| Compound | Space group | measured | Functional | Formation energy [eV/atom] |
|---|---|---|---|---|
| Li4Se | I41/amd | - | r²SCAN | -0.7 |
| NaBaPb3 | I4mm | - | r²SCAN | -0.4 |
| NaCl-type thorium monoarsenide | - | - | r²SCAN | -1.6 |
| LiReIr4Zn2 | P-6m2 | - | r²SCAN | -0.2 |
| MgAl2 | P-62m | - | r²SCAN | 0.1 |
| Sn3SeS2 | P21 | - | HSE | -0.4 |
| Na5As2H | P4mm | - | GGA-PBEsol | -0.3 |
| SnIr2Se3 | Pm | - | r2SCAN+rVV10 | -0.4 |
| gamma-Ge3N4 | Fd-3m | Ge3N4 (phase not stated): formation enthalpy = -65.3 kJ/mol (298 K) | r²SCAN | -0.1 |
| Lu2O2Te | I4/mmm | - | r²SCAN | -3.2 |
| Cd2PI | Pmc21 | - | r²SCAN | -0.4 |
| RbPtSb | P21/c | - | r2SCAN+rVV10 | -0.5 |
| Li2LuNi | Cmcm | - | r²SCAN | -0.2 |
| VH2 | I4/mmm | - | r2SCAN+rVV10 | -0.3 |
| YbB2S4 | I422 | - | r2SCAN+rVV10 | -1.0 |
| Li3(OH)2I | Cmcm | - | r2SCAN+D4 | -1.6 |
| rutile (titanium(IV) oxide) | - | formation enthalpy = -945 kJ/mol, or -3.26 eV/atom (rutile, 298 K) | r2SCAN+rVV10 | -3.4 |
| Hg3Se2Cl2 | I213 | - | r²SCAN | -0.6 |
| Pb3In2Se3Cl2 | R3m | - | r2SCAN+rVV10 | -0.8 |
| Ra3BaN4H4 | I4mm | - | r²SCAN | -0.6 |
| KTbTl4Pb2 | I4/mmm | - | r²SCAN | -0.2 |
| LiMg2Ga | P63/mmc | - | r²SCAN | -0.2 |
| As3O3Br3 | P31m | - | r2SCAN+D4 | -0.9 |
| ZnWO4 | P2/c | formation enthalpy = -1235 kJ/mol (298 K) | r2SCAN+rVV10 | -2.2 |
| RhAsS | P213 | - | r2SCAN+rVV10 | -0.8 |
| Be(BF4)F | Cc | - | r2SCAN+rVV10 | -3.2 |
| Sn2SeI2 | P-3m1 | - | r2SCAN+rVV10 | -0.5 |
| Cs4Pb4Cl3F9 | P4mm | - | GGA-PBEsol | -2.3 |
| L12 Ag3In | - | - | r²SCAN | 0.0 |
| Pb2MgWO6 (PMW) | Pmn21 | - | r²SCAN | -2.1 |
| AlSiCN | R3m | - | r2SCAN+D4 | -1.0 |
| BaOs2B2 | I4/mmm | - | r2SCAN+rVV10 | -0.2 |